First-principles data

## α-cristobalite SiO$_{2}$(101) with a single-silanol density of 4.9 nm⁻², band of the O-H stretch of weakly hydrogen-bonded OH bonded to Si (the lower in wavenumber of 2 such; one mode per cell) at the reacting site before the step O-H* + Ru(EtCp)(dmpd) → O-Ru(EtCp)* + Hdmpd (dmpd = 2,4-dimethylpentadienyl), 1.6 nm² cell
r2SCAN+rVV10 results
average bond length for the stretching mode: 0.968 Å
Cartesian interatomic force constant along the bond: 47.1 eV/Å²
HB length (H...O): 2.30 Å

## amorphous InGaZnO$_{4}$ surface carrying 6.9 × 10¹⁴ OH/cm², band of the Si-H stretch of SiH2 bonded to two O (the lower in wavenumber of 2 such; one mode per cell) at the reacting site after the step O-H* + O-SiH3* → (O)2SiH2* + H2 (earlier: SiH3(NiPr2) binds at O-H and loses NiPr2 as HNiPr2), 1.2 nm² cell
DFT-PBEsol results
remark: one small patch, and a learned potential made the glass; the product may have lower forms
average bond length for the stretching mode: 1.515 Å

## otherwise H-covered Si(110), band of the Si-H stretch of SiH bonded to Ge and two Si (one mode per cell) at the reacting site after the step B2H6(g) → BH3* + BH3(g) (at two bonded surface atoms (bare Ge and bare Ge)), 1.3 nm² cell
rev-vdW-DF2 results
remark: the product may have lower forms
average bond length for the stretching mode: 1.508 Å

## bare W(110) surface, band of the antisymmetric N-C stretch of CH3 bonded to N (mixed with the rock of CH3 bonded to N; the lower in wavenumber of 2 such; one mode per cell) at the reacting site after the step SiMe3(NMe2) → SiMe3* + NMe2*, 1.1 nm² cell
r2SCAN+rVV10 results
remark: the product may have lower forms
average bond length for the stretching mode: 1.473 Å
Cartesian interatomic force constant along the bond: 17.1 eV/Å²
assigned motion's contribution to the vibrational band: 49 %

## clean monoclinic HfO$_{2}$($\bar{1}$11) surface, band of the symmetric N-C stretch of CH3 bonded to N (the lower in wavenumber of 2 such; one mode per cell) at the reacting site after the step SiMe2(NMe2)2 → SiMe2(NMe2)* + NMe2*, 1.3 nm² cell
r2SCAN+rVV10 results
remark: the product may have lower forms
average bond length for the stretching mode: 1.478 Å
Cartesian interatomic force constant along the bond: 17.5 eV/Å²
assigned motion's contribution to the vibrational band: 59 %

## hydroxylated α-Al2O3(0001), with 15.3 bridging OH per nm², band of the Si-O stretch of O bonded to two Al and Si (mixed with the bend of OH bonded to two Al; skeletal bend at Si bonded to three C and O; one mode per cell) at the reacting site before the step O-SiMe3* + AlMe3 → O-AlMe2* + SiMe4 (earlier: SiMe3(NMe2) binds at O-H and loses NMe2 as HNMe2), 1.4 nm² cell
rev-vdW-DF2 results
average bond length for the stretching mode: 1.666 Å

## bare Ru(0001) surface, band of the symmetric Ru-O stretch of O bonded to three Ru (the higher in wavenumber of 2 such; one mode per cell) at the reacting site after the step RuO4 → RuO3* + O*, 1.0 nm² cell
rev-vdW-DF2 results
remark: the product may have lower forms
average bond length for the stretching mode: 1.990 Å

## a-Si$_{3}$N$_{4}$ surface model with NH$_{2}$ and NH terminations (areal densities of 4.3 and 4.3 nm⁻², respectively), band of the antisymmetric N-H stretch of NH2 bonded to Si (the lower in wavenumber of 2 such; one mode per cell) at the reacting site before the step N-H* + Hf(NMe2)4 → N-Hf(NMe2)3* + HNMe2, 1.2 nm² cell
DFT-PBEsol results
remark: one small patch, and a learned potential made the glass
average bond length for the stretching mode: 1.023 Å

## bare Al(111) surface, band of the symmetric Si-C stretch of CH3 bonded to Si (one mode per cell) at the reacting site after the step SiMe3* → SiMe2* + Me* (earlier: SiMe3(NMe2) dissociates at its bond to NMe2), 1.1 nm² cell
r2SCAN+rVV10 results
remark: the product may have lower forms
average bond length for the stretching mode: 1.920 Å
Cartesian interatomic force constant along the bond: 10.5 eV/Å²
assigned motion's contribution to the vibrational band: 75 %

## bare Ir(111) surface, band of the C-C stretch of CH3 bonded to C (mixed with the bend of CH bonded to two C and Ru; one mode per cell) at the reacting site after the step Ru(EtCp)2 → C14H17Ru* + H* (Ru(EtCp)2 dissociates at a C-H bond of an ethyl's CH3), 1.0 nm² cell
r2SCAN+rVV10 results
remark: the product may have lower forms
average bond length for the stretching mode: 1.530 Å
Cartesian interatomic force constant along the bond: 17.1 eV/Å²
assigned motion's contribution to the vibrational band: 44 %

## bare buckled-dimer Ge(100)-p(2×2) surface, band of the Ge-N stretch of N bonded to two C and Ge (mixed with the motion of the slab's own bonds; the lower in wavenumber of 2 such; one mode per cell) at the reacting site after the step Hf(NEtMe)4 → Hf(NEtMe)3* + NEtMe*, 1.3 nm² cell
r2SCAN+rVV10 results
remark: the product may have lower forms
average bond length for the stretching mode: 1.875 Å
Cartesian interatomic force constant along the bond: 13.9 eV/Å²
assigned motion's contribution to the vibrational band: 32 %

## bare Cu(111) surface, band of the antisymmetric Ru-O stretch of O bonded to three Cu and Ru (mixed with the symmetric Cu-O stretch of O bonded to three Cu; antisymmetric Cu-O stretch of O bonded to three Cu and Ru; one mode per cell) at the reacting site after the step RuO4 → RuO3* + O*, 0.9 nm² cell
DFT-PBEsol results
remark: the product may have lower forms
average bond length for the stretching mode: 1.879 Å